At the LDA level, Ni10Sn3 [P63/m] (remark: doubtful: it includes the strain energy of another functional's geometry) shows a ΔH_f of -0.11 eV/atom.
According to r2SCAN-L, Sc4Sb4SeS3 [I4mm] (remark: doubtful: it includes the strain energy of another functional's geometry) has a ΔH_f of -1.16 eV/atom.
According to GGA-PBEsol, Hf2Ta3V2C7 [R3m] has a ΔH_f of -0.71 eV/atom.
According to HSE06, Zr4NiGa [I422] (remark: doubtful: it includes the strain energy of another functional's geometry) has a ΔH_f of -0.35 eV/atom.
According to r²SCAN, B19 TiPt has a ΔH_f of -1.01 eV/atom.
At the HSE06 level, Rb2WClI5 [I4mm] (remark: doubtful: it includes the strain energy of another functional's geometry) shows a ΔH_f of -0.90 eV/atom.
According to MACE-MPA-0 (machine-learned potential), Ag3Zn6GaB2O12 [I222] has a ΔH_f of -1.51 eV/atom.
According to r2SCAN+SOC, VWGeSi3 [P4mm] (remark: doubtful: it includes the strain energy of another functional's geometry) has a ΔH_f of -0.23 eV/atom.
At the r²SCAN level, Sc10SbAs7Se2 [Pm] shows a ΔH_f of -1.64 eV/atom.
According to GGA-PBEsol, Ba2Cu3AgO4 [C2/m] has a ΔH_f of -1.28 eV/atom.
According to BEEF-vdW, CaPtSi [P213] has a ΔH_f of -0.92 eV/atom.
According to PET-OMat-S (machine-learned potential), HfZrS3Te [Pm] (remark: doubtful: it includes the strain energy of another functional's geometry) has a ΔH_f of -1.39 eV/atom.
At the HSE06 level, CuBiO3 [P21/c] shows a ΔH_f of -0.72 eV/atom.
At the OFR2 level, Y6GaSn2 [P-62m] (remark: doubtful: it includes the strain energy of another functional's geometry) shows a ΔH_f of -0.60 eV/atom.
At the rVV10 level, Ga5Al3TeSe7 [P3m1] shows a ΔH_f of -0.58 eV/atom.
According to LAK, RhSb3Se6S2 [C2/m] (remark: doubtful: it includes the strain energy of another functional's geometry) has a ΔH_f of -0.20 eV/atom.
According to r2SCAN-L, PdTe5 [P2/m] (remark: doubtful: it includes the strain energy of another functional's geometry) has a ΔH_f of -0.12 eV/atom.
At the HSE06 level, BaSr2PbO5 [P-42m] shows a ΔH_f of -2.07 eV/atom.
At the r2SCAN+D3(BJ) level, a nanosheet of MgS2C2O6F6 [R-3] (thickness 1 layer) shows a ΔH_f of -1.80 eV/atom.
At the r2SCAN+SOC level, Ba3In2As4 [C2/m] (remark: doubtful: it includes the strain energy of another functional's geometry) shows a ΔH_f of -1.05 eV/atom.
According to r²SCAN, Ca3Ni2Ga3 [C2/m] has a ΔH_f of -0.44 eV/atom.
At the SevenNet-l3i5+D3(BJ) (machine-learned potential) level, GeO2 [C2/c] shows a ΔH_f of -1.62 eV/atom. When GeO2 (hexagonal, P3121) is measured, the formation enthalpy is -551 kJ/mol, or -1.904 eV/atom (298 K).
At the rMS-RPBEl level, Sc4SiGe3 [Cm] (remark: doubtful: it includes the strain energy of another functional's geometry) shows a ΔH_f of -0.84 eV/atom.
According to HSE06, Cu2P [Fm-3m] (remark: doubtful: it includes the strain energy of another functional's geometry) has a ΔH_f of -0.09 eV/atom.
At the PET-MAD-S 1.6 (machine-learned potential) level, YAlSi [P-62m] shows a ΔH_f of -0.60 eV/atom.
According to LDA, Ru2CuAl3 [Pmma] (remark: doubtful: it includes the strain energy of another functional's geometry) has a ΔH_f of -0.55 eV/atom.
According to r²SCAN, Y3Cu4Si4 [Immm] has a ΔH_f of -0.69 eV/atom.
According to HSE06, PtPd5Cu6 [Cmmm] (remark: doubtful: it includes the strain energy of another functional's geometry) has a ΔH_f of -0.20 eV/atom.
According to r²SCAN, Cd2Zn3HgS5Te [P1] has a ΔH_f of -0.73 eV/atom.
According to HSE06, In4Al2N3AsP2 [R3] (remark: doubtful: it includes the strain energy of another functional's geometry) has a ΔH_f of -0.09 eV/atom.
According to MACE-MPA-0+D3(BJ) (machine-learned potential), BaBiSbO4 [C2/m] has a ΔH_f of -1.98 eV/atom.
According to LDA, SnGe3S6SeTe [R3m] (remark: doubtful: it includes the strain energy of another functional's geometry) has a ΔH_f of -0.38 eV/atom.